Computed values

formula; space group; theory; remark; heat of formation [eV atom⁻¹]; observed
BaCoSi2; Pmmn, No. 59; r2SCAN+rVV10; -; -0.49; -
ordered In0.8Al0.2Sb; I-4m2, No. 119; DFT-PBEsol; -; -0.08; -
CaOF; C2/m, No. 12; SevenNet-0 (machine-learned potential); -; -2.91; -
HfZr2PtAu2Al3; Amm2, No. 38; DFT-HSE06; -; -0.90; -
Ba2Mg3Pt2; C2/m, No. 12; BEEF-vdW; doubtful: it includes the strain energy of another functional's geometry; -0.61; -
Bi2CuO4; P4/ncc; BEEF-vdW; "not the ground state; doubtful: it includes the strain energy of another functional's geometry"; -1.08; -
Mg2SiO4 (magnesium orthosilicate); Fd-3m, No. 227; DFT-r2SCAN; -; -3.08; formation enthalpy -512 kcal/mol, or -3.17 eV/atom (spinel, 298 K)
Rb2YScS4; P-3m1; DFT-HSE06; -; -1.99; -